PBEsol on HSE06 geometries gives a defect pair of a substitutional N impurity and a substitutional Sn impurity in cubic diamond (carbon) (charge 0, spin 1/2, about Cs symmetry, nucleus: C with 3 C at 1.49 to 1.50 Å, with the most spin) an isotropic ¹³C hyperfine coupling constant of 126 MHz, a ¹³C anisotropic hyperfine parameter b (A∥ = a + 2b) of 57.8 MHz and an integrated spin magnetization in the atom's Voronoi volume of 0.487 electrons.

PBEsol on HSE06 geometries gives P on Si's site next to a vacancy of Si in 3C-SiC (F-43m) (3C polytype, charge 0, spin 3/2, about Cs symmetry, nucleus: C with 3 Si at 1.83 to 1.84 Å, 3.38 Å from the atom with the most spin, mean of 2 alike) an isotropic ¹³C hyperfine coupling constant of 35.4 MHz, a ¹³C anisotropic hyperfine parameter b (A∥ = a + 2b) of 16.5 MHz and an integrated spin magnetization in the atom's Voronoi volume of 0.584 electrons.